Computed values

compound	system	method	result
gaseous GeH2(AsH3)	name: (arsine)dihydridogermanium	ωB97M-V//ωB97X-D3(BJ)	Ge 4p component of the MO emptied upon vertical ionization 56 %; Ge 4s component of the MO emptied upon vertical ionization 22 %; H 1s component of the MO emptied upon vertical ionization 18 %; r.m.s. radius of the orbital that loses an electron on vertical ionisation 1.7 Å
gaseous GaMe2(GeH3)	name: (germyl)dimethylgallium	ωB97M-V//ωB97X-D3(BJ)	Ge 4p component of the MO emptied upon vertical ionization 41 %; C 2p component of the MO emptied upon vertical ionization 21 %; Ga 4p component of the MO emptied upon vertical ionization 15 %; H 1s component of the MO emptied upon vertical ionization 13 %; fraction of the vertically ionized orbital outside the occupied free-atom shells 5 %; r.m.s. radius of the orbital that loses an electron on vertical ionisation 2.1 Å
gaseous GeHCl	name: chlorogermylene	ωB97M-V//ωB97X-D3(BJ)	Ge 4p component of the MO emptied upon vertical ionization 36 %; Cl 3p component of the MO emptied upon vertical ionization 23 %; H 1s component of the MO emptied upon vertical ionization 20 %; Ge 4s component of the MO emptied upon vertical ionization 18 %; r.m.s. radius of the orbital that loses an electron on vertical ionisation 1.8 Å
gaseous GeMe2(iPr)	name: isopropyldimethylgermanium	ωB97M-V//ωB97X-D3(BJ)	Ge 4p component of the MO emptied upon vertical ionization 65 %; C 2p component of the MO emptied upon vertical ionization 13 %; Ge 4s component of the MO emptied upon vertical ionization 10 %; H 1s component of the MO emptied upon vertical ionization 8 %; r.m.s. radius of the orbital that loses an electron on vertical ionisation 1.8 Å
gaseous GeH2(NMe2)	name: (dimethylamido)dihydridogermanium	ωB97M-V//ωB97X-D3(BJ)	Ge 4p component of the MO emptied upon vertical ionization 45 %; N 2p component of the MO emptied upon vertical ionization 28 %; H 1s component of the MO emptied upon vertical ionization 14 %; Ge 4s component of the MO emptied upon vertical ionization 10 %; r.m.s. radius of the orbital that loses an electron on vertical ionisation 1.9 Å
gaseous GeMeBr	name: bromo(methyl)germanium	ωB97M-V//ωB97X-D3(BJ)	Ge 4p component of the MO emptied upon vertical ionization 30 %; Br 4p component of the MO emptied upon vertical ionization 24 %; C 2p component of the MO emptied upon vertical ionization 19 %; Ge 4s component of the MO emptied upon vertical ionization 19 %; r.m.s. radius of the orbital that loses an electron on vertical ionisation 2.0 Å
gaseous GeH2I	name: iodogermyl radical	ωB97M-V//ωB97X-D3(BJ)	Ge 4p component of the MO emptied upon vertical ionization 54 %; I 5p component of the MO emptied upon vertical ionization 23 %; Ge 4s component of the MO emptied upon vertical ionization 11 %; H 1s component of the MO emptied upon vertical ionization 9 %; r.m.s. radius of the orbital that loses an electron on vertical ionisation 1.9 Å
gaseous Ge(vinyl)3	name: trivinylgermanium	ωB97M-V//ωB97X-D3(BJ)	Ge 4p component of the MO emptied upon vertical ionization 57 %; C 2p component of the MO emptied upon vertical ionization 30 %; Ge 4s component of the MO emptied upon vertical ionization 8 %; r.m.s. radius of the orbital that loses an electron on vertical ionisation 2.1 Å